r²SCAN+rVV10 predicts that amorphous Ga20Ge50S30 (at.%) (remark: a learned potential made the glass; this method failed its lab check; its conductivities tend to be low) has a κ_AF(600 K) of 0.348 W/(m·K). r²SCAN+rVV10 gives amorphous (SiO2)0.6(MgO)0.4 (remark: a learned potential made the glass; this method failed its lab check; its conductivities tend to be low) a κ_AF(600 K) of 1.22 W/(m·K). r²SCAN+rVV10 gives amorphous Zn58In42 oxide (remark: a learned potential made the glass; this method failed its lab check; its conductivities tend to be low) a κ_AF(600 K) of 0.895 W/(m·K). r²SCAN+rVV10 gives amorphous (ZrO2)0.726(Ta2O5)0.274 (remark: a learned potential made the glass; this method failed its lab check; its conductivities tend to be low) a κ_AF(100 K) of 0.414 W/(m·K), a κ_AF(150 K) of 0.582 W/(m·K), a κ_AF(200 K) of 0.706 W/(m·K), a κ_AF(250 K) of 0.796 W/(m·K), a κ_AF(400 K) of 0.944 W/(m·K) and a κ_AF(500 K) of 0.990 W/(m·K). r²SCAN+rVV10 gives amorphous (In2O3)0.414(GeO2)0.438(Ga2O3)0.148 (remark: a learned potential made the glass; this method failed its lab check; its conductivities tend to be low) a κ_AF(600 K) of 0.809 W/(m·K). r²SCAN+rVV10 predicts that amorphous (ZrO2)0.74(HfO2)0.2(SiO2)0.06 (remark: a learned potential made the glass; this method failed its lab check; its conductivities tend to be low) has a κ_AF(100 K) of 0.447 W/(m·K), a κ_AF(150 K) of 0.637 W/(m·K), a κ_AF(200 K) of 0.775 W/(m·K), a κ_AF(250 K) of 0.872 W/(m·K), a κ_AF(400 K) of 1.02 W/(m·K) and a κ_AF(500 K) of 1.07 W/(m·K). r²SCAN+rVV10 gives amorphous Si71O10H19 (ρ = 2.207 g/cm³) (remark: a learned potential made the glass; this method failed its lab check; its conductivities tend to be low) a κ_AF(600 K) of 0.651 W/(m·K). r²SCAN+rVV10 gives amorphous (TiO2)0.83(ZrO2)0.17 (remark: a learned potential made the glass; this method failed its lab check; its conductivities tend to be low) a κ_AF(100 K) of 0.536 W/(m·K), a κ_AF(150 K) of 0.799 W/(m·K), a κ_AF(200 K) of 0.991 W/(m·K), a κ_AF(250 K) of 1.13 W/(m·K), a κ_AF(400 K) of 1.35 W/(m·K) and a κ_AF(500 K) of 1.41 W/(m·K).